First-principles data

crystal, case, functional, remark, result
low-density a-InGaZnO4 (ρ = 5.24 g/cm³), "O atom (bonded to 2 In and 2 Zn; 3.41 Å from the defect) at interstitial H (charge -1; as a hydroxyl; nearest metals Zn at 2.5 Å, In at 2.7 Å, In at 2.7 Å, Zn at 3.1 Å and In at 3.3 Å)", DFT-r2SCAN, "such values missed their lab check; a learned potential made the glass; it may ionize in a larger cell; metals trap two of the electrons, and in HSE06 such forms are almost never as stable as charge +1; includes a lasting rearrangement of the glass", nuclear quadrupole coupling constant C_Q of ¹⁷O 1.53 MHz; asymmetry parameter η of the electric field gradient tensor 0.74
C54 TiSi2(001) / about 5 Å of melt-quenched TiN / C54 TiSi2(001) junction, "the lowest in energy of 3 small samples, listed from the bottom up, close-packed rows parallel, with a the shortest axis and c the longest", RPBE, the same calculation in r2SCAN missed its lab check; a learned potential made the glass; the film has reacted with the leads; the parted faces rebuild, W_sep (relaxed) at the weakest rigid cut 2.67 J/m^2
Sc(MeCp)3 adsorbed on Al/Sc-terminated Al3Sc(111), -, rev-vdW-DF2, -, "shortest interfacial C–Sc bond, adsorbate C to surface Sc 2.52 Å; r_max(Sc–C), adsorbate-internal bonds 2.56 Å; longest C–C bond in the adsorbed species 1.50 Å"
dissociative electron attachment to gas-phase MnCl(CO)2 producing MnCl(CO)⁻ and CO, -, PBE0-D3(BJ)//ωB97X-D3(BJ), not checked against measurements, thermochemical threshold at 0 K -0.49 eV
amorphous SiO2 with one OH group per six Si atoms (Si36O75H6 model), "one H2O molecule, closest guest–host pair H···O at 2.34 Å, in one cell's bottleneck centred 2.34 Å from the nearest atom of the glass without the guest", transition-state theory on r2SCAN+rVV10, not checked against measurements; the glass is a bond-switching model; a lower path may be missing; uncertain by an order of magnitude or more; a real film may be far more permeable, "cell-specific log10 permeability (mol/(m s Pa), dilute gas, T = 200 °C) -13.1; cell-specific log10 permeability (mol/(m s Pa), dilute gas, T = 400 °C) -13.5"
gas-phase reaction Ge(NMe2)(OH)3 → Ge(OH)3 + NMe2, -, a collision-limit estimate on r2SCAN-D4//PBE0-D3(BJ), not checked against measurements, "log10 k∞ (s⁻¹), upper bound, 200 °C -11.3; log10 k∞ (s⁻¹), upper bound, 300 °C -5.9; log10 k∞ (s⁻¹), upper bound, 400 °C -2.1"
O3 adsorbed on Ru(0001) precovered with 1.9 (EtCp) per nm², 1.59 nm² cell, r2SCAN+rVV10//rev-vdW-DF2, "the same calculation in rev-vdW-DF2 missed its lab check on clean surfaces; includes a transfer of charge that depends on the cell, and is probably overstated; an adsorbed state may be short-lived; only a state on top of the layer, and a chemisorbed one may have been missed; it may split as it lands", adsorption energy ΔE_ads (exothermic negative) -1.25 eV
ZnO, "Y on the Zn site (YZn), charge state +1, free-carrier scattering neglected, defect concentration 1 × 10²⁰ cm⁻³, directionally averaged", r2SCAN + T-matrix and Boltzmann transport, this method missed its lab check on dopants that give free carriers; the defect's scattering is probably a little low, lattice thermal conductivity at 300 K with defect scattering from force-constant changes only 32.3 W/m-K